Relaxed structures from a DFT study of the reaction NiCl2* → NiCl* + Cl* on Al/Ni-terminated NiAl(110) precovered with 22.4 Ni per nm²

They can include metastable forms and reference structures, such as a clean host or a free molecule. Learned potentials proposed many of the starting structures, and made any amorphous part.

A slab (Al32Ni53, net moment 8.3 μB), relaxed in rev-vdW-DF2 with the first 32 atoms held:
85
Lattice="9.9787 0 0 -3.3262 9.408 0 0 0 25" pbc="T T F"
Ni 0 0 6
Al 2.495 0 6
Ni 4.989 0 6
Al 7.484 0 6
Al -0.832 2.352 6
Ni 1.663 2.352 6
Al 4.158 2.352 6
Ni 6.652 2.352 6
Ni -1.663 4.704 6
Al 0.832 4.704 6
Ni 3.326 4.704 6
Al 5.821 4.704 6
Al -2.495 7.056 6
Ni 0 7.056 6
Al 2.495 7.056 6
Ni 4.989 7.056 6
Al 0.832 1.176 8.037
Ni 3.326 1.176 8.037
Al 5.821 1.176 8.037
Ni 8.316 1.176 8.037
Ni 0 3.528 8.037
Al 2.495 3.528 8.037
Ni 4.989 3.528 8.037
Al 7.484 3.528 8.037
Al -0.832 5.88 8.037
Ni 1.663 5.88 8.037
Al 4.158 5.88 8.037
Ni 6.653 5.88 8.037
Ni -1.663 8.232 8.037
Al 0.832 8.232 8.037
Ni 3.326 8.232 8.037
Al 5.821 8.232 8.037
Ni 0.004 0.018 9.992
Ni 6.617 2.36 10.042
Al 5.791 4.713 10.013
Al -2.442 7.091 10.035
Al -0.834 9.345 10.029
Ni 4.999 0.001 10.061
Al 7.498 0.054 10.066
Ni 1.655 2.331 10.073
Al 9.107 2.34 10.077
Al 4.131 2.37 10.08
Ni -1.641 4.724 10.086
Al 0.841 4.676 10.084
Ni 3.314 4.701 10.132
Ni 0.018 6.994 10.107
Al 2.526 7.041 10.089
Ni 4.993 7.08 10.069
Ni 3.298 1.013 11.947
Ni 6.674 5.915 11.854
Al 0.802 1.151 12.027
Ni -0.061 3.492 12.021
Al 7.399 3.55 12.033
Ni 4.939 3.697 12.048
Al 5.885 8.282 12.005
Ni 3.394 8.363 12.014
Al 5.711 1.252 12.093
Ni 1.732 5.761 12.077
Al 0.937 8.126 12.053
Ni -1.6 8.211 12.159
Ni 8.265 1.212 12.26
Al 2.423 3.344 12.271
Al -0.88 5.797 12.34
Al 4.27 6.062 12.317
Ni 4.121 2.264 13.89
Ni 6.419 2.509 14.024
Ni 3.213 4.741 13.965
Ni 6.385 4.802 13.993
Ni 0.445 6.875 14.014
Ni 2.699 7.127 14.006
Ni 6.721 7.074 13.982
Ni -3.218 9.399 13.978
Ni 6.233 0.213 14.139
Ni 2.184 1.014 14.078
Ni 0.324 2.31 14.137
Ni 8.475 3.62 14.121
Ni 0.792 4.604 14.096
Ni 4.732 8.322 14.112
Ni 0.749 9.183 14.105
Ni 8.268 1.269 14.747
Ni -1.452 5.791 14.738
Ni -1.33 8.171 14.685
Ni 4.739 6.168 14.933
Ni 2.308 3.05 15.194
Ni 4.799 3.822 15.456
